Calculated properties

[transition-state theory on rev-vdW-DF2//r2SCAN+rVV10] silicon (001) with a three-layer germanium overlayer and a clean (2×1) surface, reaction Ge2H6(g) → GeH3* + GeH3* (dissociative adsorption; the two halves go to facing atoms of two dimer rows) at whichever two nearby dimer atoms give the lowest path (bare Ge and bare Ge), 2.36 nm² cell (remark: r2SCAN+rVV10 missed its lab check on barriers): log₁₀ of the rate of crossing the barrier from the gas, per free site, in s⁻¹, at p = 1 Torr and T = 400 °C = -0.5, log₁₀ of the rate of crossing the barrier from the gas, per free site, in s⁻¹, at p = 1 Torr and T = 600 °C = 0.0, log₁₀ of the rate of crossing the barrier from the gas, per free site, in s⁻¹, at p = 1 Torr and T = 800 °C = 0.4, log₁₀ of the rate of crossing the barrier from the gas, per free site, in s⁻¹, at p = 1 Torr and T = 1000 °C = 0.6, log10 k (s⁻¹) for barrier crossing from the adsorbed state, 400 °C = 6.7, log10 k (s⁻¹) for barrier crossing from the adsorbed state, 600 °C = 7.9
[transition-state theory on RPBE//r2SCAN+rVV10] silylated alpha-cristobalite SiO2 (101) surface, 2.4 O-SiMe3 and 2.4 OH per square nanometer, etch step (*O)Si(CH3)3 + H2O(g) → *OH + Si(CH3)3(OH)(g) (H2O breaking the last Si-O back bond), 1.63 nm² cell (remark: r2SCAN+rVV10 missed its lab check on barriers; a higher saddle may lie on the way): log10 of the rate per vacant site in s⁻¹ for barrier crossing from the gas phase, 1 Torr and 250 °C = -12.6, log10 of the rate per vacant site in s⁻¹ for barrier crossing from the gas phase, 1 Torr and 600 °C = -6.9, log10 k (k in s⁻¹) at 25 °C, starting from the adsorbed state = -17.1, log10 k (k in s⁻¹) at 250 °C, starting from the adsorbed state = -4.6, log10 k (k in s⁻¹) at 600 °C, starting from the adsorbed state = 2.0